When Zn₂CdMgO₄ (#156) (P3m1 ordering, 40% unlike pairs) is calculated with HSE06@PBE, the calculated bandgap is 1.85 eV.